Calculations on Nb-site Hf in hexagonal ordered Ta0.25Nb0.75N (P-6m2) (1 out of 9) with DFT (PBEsol) (remark: doubtful) yield a density of states within about 0.4 eV of the Fermi level of 0.203 states/eV per atom.